{"formula": "RbCdPuTe3", "sg": "Cmcm", "xc": "r²SCAN+rVV10", "band centre from the valence band top (filled shells, Pu 5f) [eV]": -0.86, "electrons per atom (filled shells, Te 5s)": 1.7, "band centre from the valence band top (filled shells, Te 5s) [eV]": -10.77, "electrons per atom (filled shells, Te 5p)": 4.7, "band centre from the valence band top (filled shells, Te 5p) [eV]": -2.17}
{"formula": "YPtSn", "sg": "P-62m", "xc": "r²SCAN", "electrons per atom (filled shells, Y 4d)": 2.1, "band centre from the Fermi level (filled shells, Y 4d) [eV]": -2.82, "electrons per atom (filled shells, Pt 5d)": 9.0, "band centre from the Fermi level (filled shells, Pt 5d) [eV]": -3.74, "electrons per atom (filled shells, Sn 5s)": 1.3, "band centre from the Fermi level (filled shells, Sn 5s) [eV]": -8.08}
{"formula": "CdSbAt", "sg": "P21/m", "xc": "r²SCAN+rVV10", "field gradient Vzz (Cd) [×10²¹ V/m²]": -9.05, "field gradient's asymmetry (Cd)": 0.24, "field gradient Vzz (Sb) [×10²¹ V/m²]": -31.0, "field gradient's asymmetry (Sb)": 0.49, "quadrupole coupling size (Sb) [MHz]": 408, "highest NQR line (Sb) [MHz]": 117}
{"formula": "Ru2MoAl", "sg": "P4/mmm", "xc": "r²SCAN", "permittivity at 633 nm (ε1)": 8.4, "permittivity at 633 nm (ε2)": 30}
{"formula": "ScPSe2S2", "sg": "P-1", "xc": "r²SCAN+rVV10", "electron mass within layers [m_e]": 0.76, "electron density of states mass [m_e]": 1.8, "effective density of conduction states at 300 K [per cm³]": 6.2e+19, "distance to the next conduction band [eV]": 0.60, "hole mass [m_e]": 2.1, "hole mass within layers [m_e]": 1.9}
{"formula": "AgScHfS4", "sg": "Imma", "xc": "r²SCAN", "mean Bader basin volume (Ag) [Å³]": 21.9, "mean Bader basin volume (Sc) [Å³]": 10.2, "mean Bader basin volume (Hf) [Å³]": 12.3, "mean Bader basin volume (S) [Å³]": 27.2}
{"formula": "La3NiSn7", "sg": "Amm2", "xc": "r²SCAN", "states at the Fermi level per eV per atom of its element (La 5d)": 0.45, "states at the Fermi level per eV per atom of its element (La 4f)": 0.096, "states at the Fermi level per eV per atom of its element (Ni 3d)": 0.42, "states at the Fermi level per eV per atom of its element (Sn 5s)": 0.048, "states at the Fermi level per eV per atom of its element (Sn 5p)": 0.29}
{"formula": "Pt2AuGa2", "sg": "P4/mbm", "xc": "r²SCAN", "plasma frequency [eV]": 5.55, "rms Fermi velocity [×10⁵ m/s]": 9.48, "resistivity times mean free path [×10⁻¹⁶ Ω m²]": 16.8, "lowest plasma frequency [eV]": 4.85, "highest plasma frequency [eV]": 5.87, "resistivity times mean free path along best axis [×10⁻¹⁶ Ω m²]": 15.4}
{"formula": "CaAgRhF6", "sg": "P42nm", "xc": "r²SCAN", "energy above hull [meV/atom]": 38, "cohesive energy [eV/atom]": 4.20, "density [g/cm³]": 4.52}
{"formula": "K2TlPaTe4", "sg": "P2/m", "xc": "r²SCAN+rVV10", "electron mass (along b) [m_e]": 3.7}
{"formula": "KTa3O6(TeO3)2", "sg": "Pbcm", "xc": "r²SCAN", "mean Bader basin volume (K) [Å³]": 20.1, "mean Bader basin volume (Ta) [Å³]": 9.1, "mean Bader basin volume (Te) [Å³]": 17.8, "mean Bader basin volume (O) [Å³]": 14.7}
{"formula": "Bi2Cu2ScO4Te2", "sg": "I4/mmm", "xc": "r²SCAN+rVV10", "nearest neighbours (Bi–O) [Å]": 2.21, "nearest neighbours (Sc–O) [Å]": 2.29, "nearest neighbours (Cu–Te) [Å]": 2.59}